{"formula": "bare (111) face of platinum", "case": "reaction Hf(NMe2)4 → Hf(NMe2)3* + NMe2* (Hf(NMe2)4 = tetrakis(dimethylamido)hafnium), 1.07 nm² surface unit cell", "xc": "rev-vdW-DF2//r2SCAN+rVV10", "remark": "not checked against measurements; its electronic state is in doubt", "ΔEr for forming the adsorbed products from the non-interacting reactants, with the surface annealed [eV]": -2.98}
{"formula": "single Fe adatom on free-standing pristine graphene", "case": "adatom at its binding site", "xc": "r2SCAN+rVV10", "remark": "this method missed its lab check", "distance from the sheet's mid-plane [Å]": 1.91}
{"formula": "gaseous CdMe", "case": "name: methylcadmium", "xc": "binary-encounter-Bethe (BEB) theory on Hartree-Fock orbitals with an ωB97M-V threshold", "remark": "not checked against measurements", "maximum total electron-impact ionization cross section [Å²]": 7.88, "electron energy at the ionization cross section maximum [eV]": 69}
{"formula": "unsupported ultrathin film of rutile-phase TiO2 (P42/mnm) consisting of 6 cation planes parallel to (100)", "case": "cell: 2×2, cell area: 54 Å², HCl uptake: 3 per face per cell", "xc": "r2SCAN+rVV10", "remark": "not checked against measurements; sensitive to the arrangement of H", "effective coordination number in cation layer 1, counted from the surface with the higher vacuum level": 5.3, "effective coordination number in cation layer 2, counted from the surface with the higher vacuum level": 5.7, "effective coordination number in cation layer 3, counted from the surface with the higher vacuum level": 5.9, "effective coordination number in cation layer 4, counted from the surface with the higher vacuum level": 5.9, "effective coordination number in cation layer 5, counted from the surface with the higher vacuum level": 5.7, "effective coordination number in cation layer 6, counted from the surface with the higher vacuum level": 5.3}
{"formula": "bare W(110)", "case": "reaction SiMe3(NEt2) → SiMe3* + NEt2* (SiMe3(NEt2) = (diethylamino)trimethylsilane), 1.13 nm² cell", "xc": "r2SCAN+rVV10", "Si–N separation at the saddle point for the bond that breaks [Å]": 2.03, "lower bound on the imaginary frequency along the reaction coordinate at the transition state [cm^-1]": 83}
{"formula": "RP-structured Sr5Ti4O13", "case": "(001) film at 0% biaxial strain, space group Ccce, the ideal Ruddlesden-Popper cell's axes a ≤ b", "xc": "LDA", "remark": "the same calculation in r2SCAN+rVV10 missed its lab check; functionals disagree on whether it's polar; r2SCAN+rVV10 missed a lab check of how strain shifts anatase's soft mode", "polar soft-mode frequency ωSM along a [cm^-1]": 60, "soft TO mode frequency for E ∥ b [cm^-1]": 60, "soft-mode frequency ωs in the c direction [cm^-1]": 180, "fraction of the a-axis ionic permittivity due to the soft mode": 0.20, "relative weight of the soft mode in the phonon part of the permittivity (E ∥ b)": 0.20, "soft-mode fraction of the ionic dielectric constant along c": 0.14}
{"formula": "initially clean Ni(100) after adsorption of 12.5 S atoms per nm²", "case": "removal of one surface atom as Ni(g), surface unit cell of 0.96 nm²", "xc": "rev-vdW-DF2//r2SCAN+rVV10", "remark": "not checked against measurements; a rebuilt layer, which a real surface needn't reach; an upper bound; its electronic state is in doubt; this coverage is unstable against its neighbours, or a lower structure was missed", "energy of removal at the most favourable site found, using surface ligands where any are needed [eV]": 5.48}
{"formula": "the gas-phase dissociation GeF(OH)⁺ → GeF + OH⁺", "xc": "ωB97M-V//ωB97X-D3(BJ)", "remark": "not checked against measurements", "0 K dissociation energy [eV]": 6.98}
{"formula": "the gas-phase dissociation Ir(acac)(cod) → Ir(acac) + cod", "case": "acac: acetylacetonato, cod: 1,5-cyclooctadiene", "xc": "r2SCAN-D4//ωB97X-D3(BJ)", "remark": "not checked against measurements", "bond cleavage energy at 0 K [eV]": 5.26}
{"formula": "the asymmetric 40.5° grain boundary (5 -14 3)/(-5 -13 6) (Σ23) in CsCl-type RhAl", "xc": "r2SCAN", "V_exc per unit area [Å]": 0.48, "closest Al-Al approach [Å]": 2.57, "smallest distance between an aluminum atom and any rhodium atom [Å]": 2.41, "closest Rh-Rh approach [Å]": 2.54}
{"formula": "*Ti(CH3)Cl → *TiCl + *CH3 on the Si-terminated (111) facet of C54-TiSi2", "xc": "optB88-vdW//rev-vdW-DF2", "remark": "this method puts whole depositions too far uphill", "reaction energy with each species adsorbed separately [eV]": -0.34}
{"formula": "amorphous Al2O3 surface bearing 7.2 OH groups per nm²", "case": "reaction AsH3 → AsH2* + H*, 10 Pa gas pressure, 1.11 nm² cell", "xc": "transition-state theory on rev-vdW-DF2//r2SCAN+rVV10", "remark": "this method missed its lab check on sticking probabilities; one patch of a glass that a learned potential made; the product can fall back, so it assumes a further step that takes 1 s; the slab has a lower form; with estimated vibrations", "log10(net TOF / s⁻¹) at 150 °C, without competing reactions": -28.0, "log10(net TOF / s⁻¹) at 250 °C, without competing reactions": -24.8, "log10(net TOF / s⁻¹) at 350 °C, without competing reactions": -22.6, "log10(net TOF / s⁻¹) at 450 °C, without competing reactions": -21.0}
{"formula": "MnP-type NiSi", "sg": "Pnma", "case": "Zr on Ni's site next to a vacancy of Ni, in the lowest form on its migration path", "xc": "RPBE", "remark": "a rival form or path lies close; not checked against measurements", "V_rel [Å^3]": 6.8}
{"formula": "zinc-blende GeSi", "sg": "F-43m", "case": "Zr on Ge's site", "xc": "DD-RSH-CAM", "nearest-neighbour Zr–Si distance, charge state 0 [Å]": 2.52, "Δr(Zr) from the lattice site, q = 0 [Å]": 0.97}
{"formula": "H-terminated Si(100)-(2×1) (one H per dimer atom)", "case": "C atom (in C12H30HfN3; bonded to 2 H, N and C; one of 6 alike) of the adsorbed product of the step Si-H* + Hf(NEt2)4 → Si-Hf(NEt2)3* + HNEt2, adsorbed at an areal density of 0.85/nm²", "xc": "PBEsol ΔSCF on r2SCAN+rVV10 geometries", "remark": "its lab check passed, but had no case like this; the product may have lower forms", "C 1s core-level binding energy (CLBE, from the surface's pre-adsorption vacuum level, aligned to one measured peak) [eV]": 290.77}
{"formula": "Ta solute at the (20-21)[1-210] symmetrical tilt grain boundary in hcp Ru", "case": "one segregated atom for every 0.72 nm² of boundary", "xc": "RPBE", "remark": "only its sign in r2SCAN was checked against measurements", "effect of solute on work of separation, per solute atom, Rice-Wang (positive = cohesion-enhancing, negative = embrittling), ground-state solute site on either fracture surface [eV]": 0.10}
{"formula": "Al at the Mo(110)/TiN(001) coincidence interface", "case": "solute coverage 1 atom per 0.84 nm², 12:10 coincidence cell, 26.2° rotation, TiN strained -1.9% and -4.1%", "xc": "PBEsol", "remark": "the same calculation in r2SCAN missed its lab check; an idealized interface, with no sites tried inside the TiN; the fracture surfaces are metastable", "ΔW_sep per solute atom (Rice-Wang), solute on the TiN fracture surface, negative for embrittlement [eV]": 1.88}
{"formula": "3C-SiC (F-43m) with In on 3.12% of the C sites (1.5×10²¹ cm⁻³)", "case": "periodic array of neutral dopants, at the undoped r2SCAN lattice, no spin-orbit coupling", "xc": "HSE06 on r2SCAN geometries", "remark": "not checked against measurements", "calculated mean energy of the second-lowest majority-spin impurity band in the gap (above the valence band edge) [eV]": 1.78, "calculated bottom of the second-lowest majority-spin impurity band in the gap (above the valence band edge) [eV]": 1.60, "calculated top of the second-lowest majority-spin impurity band in the gap (above the valence band edge) [eV]": 1.94, "filling of the second-lowest majority-spin impurity band in the gap [%]": 100, "share on In of the second-lowest majority-spin impurity band in the gap [%]": 30, "share of the second-lowest majority-spin intragap impurity band carried by the host atoms adjacent to the In dopant [%]": 25}
{"formula": "ZrO(g) + e⁻ → Zr⁻(g) + O(g)", "xc": "B2GP-PLYP-D3(BJ)//ωB97X-D3(BJ)", "remark": "not checked against measurements; a ground state's spin is unsure; an atom's spin-orbit lowering may be too small", "0 K thermochemical threshold energy [eV]": 7.65}
{"formula": "zinc-blende AlP", "sg": "#216", "case": "Cl(i), under the most favourable growth conditions for the dopant, Δμ_Cl = -1.88 eV relative to the elemental phase", "xc": "r2SCAN with HSE06 band edges", "remark": "a lower state may be missing; not checked against measurements", "formation energy at the VBM for charge state +1 [eV]": 2.46, "formation energy at the VBM for charge state 0 [eV]": 4.59, "formation energy at the VBM for charge state -1 [eV]": 5.56, "defect formation energy E^f for a mid-gap Fermi level [eV]": 3.60}
{"formula": "amorphous InGaZnO4 of low density (4.75 g/cm³)", "case": "Zn atom (neighbours O at 1.92 and 1.94 Å; H at 1.53 Å; nearest metal Zn at 2.87 Å; 1.53 Å from the defect) at an O vacancy holding one H (charge -1; as H on metal; the missing O was bonded to 2 In and 1 Zn; nearest metals In at 1.4 Å, In at 2.4 Å, Zn at 2.6 Å, Ga at 3.1 Å and In at 3.7 Å)", "xc": "r2SCAN", "remark": "such values missed their lab check; a learned potential made the glass; metals trap two of the electrons, and in HSE06 such forms are almost never as stable as charge +1", "⁶⁷Zn quadrupole coupling constant (C_Q) [MHz]": 51.8, "quadrupolar asymmetry": 0.63}
{"formula": "aqueous cleavage of the Si-Si bond of SiH3-SiH3 (a cluster model of silicon) by water (helped by NH3)", "case": "explicit solvation by 3 further H2O, 1 mol dm⁻³ etchant, by an associative mechanism", "xc": "r2SCAN-D4/SMD//B3LYP-D4", "remark": "this method missed its lab check", "Gibbs free energy barrier at 25 °C (largest rise from the reactants or any preceding minimum) [kJ mol⁻¹]": 83.0, "per-bond log10 TST rate (rate in s⁻¹) for 1 M etchant at T = 25 °C": -1.7}
{"formula": "monoclinic HfO2", "case": "O(i), charge 0, at a 3-fold site of O, C1 symmetry, local vibrational mode: the only one, mainly a stretch of O-O", "xc": "PBEsol at r2SCAN's lattice", "remark": "its lab check passed, but had no case like this", "harmonic vibrational frequency [cm^-1]": 915}
{"formula": "one He atom on free-standing pristine monolayer InSe", "xc": "rev-vdW-DF2 on r2SCAN+rVV10 geometries", "remark": "r2SCAN+rVV10 missed its lab check on the few such cases measured; partly strain, at r2SCAN+rVV10's lattice constant", "relative energy of the membrane-crossing TS (free gas + sheet = 0) [eV]": 1.35, "through-plane migration barrier (physisorbed state → TS) [eV]": 1.36, "activation energy Ea from the in-pore minimum to the highest point of the crossing path [eV]": 0.78}